First-principles data

compound & symmetry & case & functional & shear modulus [GPa] & Young's modulus [GPa] & observed \\
\hline
h-BN-type MgO & - & - & r2SCAN+rVV10 & 67 & 174 & MgO (Fm-3m): Young's modulus = 332 GPa (polycrystal); MgO (periclase, Fm-3m): shear modulus = 130 GPa (298 K) \\
MgOsSn4 & I4/mcm & - & DFT-r2SCAN & 63.2 & 154 & - \\
tetragonal Ta$_4$CoP & P4/mcc, #124 & - & DFT-r2SCAN & 127.4 & 324 & - \\
trigonal Zn$_2$Ga & P$\bar{3}$m1, #164 & - & DFT-r2SCAN & 29 & 77 & - \\
PaSi2 & I41/amd & no spin & DFT-r2SCAN & 68.7 & 177 & - \\
orthorhombic TbRhZn & Pnma, #62 & - & DFT-PBE & 31.2 & 85 & - \\
Ta3Os2C3 & I4/mmm & no spin & DFT-r2SCAN & 204 & 510 & - \\
orthorhombic ScCoAs & Pnma, #62 & - & DFT-r2SCAN & 75 & 191 & - \\
monoclinic ThGeF$_8$ & Pm, #6 & - & r2SCAN+rVV10 & 22 & 55 & - \\
rock-salt LaSe & Fm$\bar{3}$m, #225 & - & DFT-r2SCAN & 33 & 86 & - \\
cubic HoIr & Pm$\bar{3}$m, #221 & - & DFT-PBE & 31 & 86 & - \\
orthorhombic NiRu$_3$Os$_2$Ir$_2$ & Cmmm, #65 & - & DFT-PBE & 195 & 487 & - \\
LiScS2 & R-3m & - & DFT-PBE & 35 & 88 & - \\
hexagonal MnRhAs & P$\bar{6}$2m, #189 & - & DFT-r2SCAN & 53 & 141 & - \\
trigonal YCuSe$_2$ & P3m1, #156 & - & DFT-r2SCAN & 31 & 81 & - \\
orthorhombic YNiPb & Pnma, #62 & - & DFT-r2SCAN & 39 & 102 & - \\